Computed values

## extra Ag atom in OSG (SiCOH) in which one quarter of the bridges are CH<sub>2</sub>, lowest-energy site per supercell, averaged over supercells
r2SCAN+rVV10 on r2SCAN geometries results
remark: not checked against measurements; the glass is a bond-switching model
(0/+) CTL above the VBM: 3.18 eV
(-/0) CTL above the VBM: 3.33 eV

## AlN, substitutional titanium on the aluminum site, M<sub>tot</sub> = 1 μ_B at q = 0, M<sub>tot</sub> = 2 μ_B at q = -1
r2SCAN results
remark: such energies were too low in their lab check
vertical absorption energy for exciting an electron from the defect at charge -1 to the conduction band: 1.28 eV
classical (Franck-Condon) emission energy for radiative hole capture at charge -1: 3.63 eV

## h-BN-like AlN with 8.33% Y substitution on the cation sublattice, layers constrained to be planar, in-plane lattice fixed to that of wurtzite (0001) at +2% biaxial strain, one Al<sub>44</sub>Y<sub>4</sub>N<sub>48</sub> special quasirandom structure
HSE06 on r2SCAN+rVV10 geometries results
remark: not checked against measurements
relative energy (wurtzite film = 0): 266.0 meV per formula unit

## single V atom on Se-deficient freestanding monolayer 1T-HfSe<sub>2</sub>, one Se atom removed from the top surface, adsorbed from above, 47-atom sheet supercell
r2SCAN+rVV10 results
ε<sub>HOMO</sub> relative to E<sub>vac</sub> on the atom's side: -4.78 eV
lowest unoccupied molecular orbital (LUMO) energy with respect to the vacuum on the atom's side of the sheet: -4.67 eV